{"formula": "reaction Mo(CH2CHCH2)Cp(CO)2* → Mo(cyclo[CCHCHCHCH])(CH2CHCH2)(CO)2* + H* on Mo(110) precovered with 1.1 (Cp) per nm²", "case": "1.75 nm² cell", "xc": "harmonic transition-state theory on rev-vdW-DF2", "remark": "this method missed its lab check on clean surfaces' barriers; it may split as it lands; may be too fast, as any rise to the separated fragments isn't counted", "200 °C forward rate constant, log10(k/s⁻¹)": 5.3, "300 °C forward rate constant, log10(k/s⁻¹)": 6.6, "400 °C forward rate constant, log10(k/s⁻¹)": 7.5}
{"formula": "cyclo[CH2CH2CHCHCH]* → CpH* + H* on Ru(10-11)", "xc": "harmonic transition-state theory on optB88-vdW//rev-vdW-DF2", "remark": "the same calculation in rev-vdW-DF2 missed its lab check on barriers", "200 °C forward rate constant, log10(k/s⁻¹)": 12.5, "300 °C forward rate constant, log10(k/s⁻¹)": 12.6, "400 °C forward rate constant, log10(k/s⁻¹)": 12.7, "common logarithm of the rate constant of the back reaction in s⁻¹ per site, at 300 °C and unit coverages": 7.1}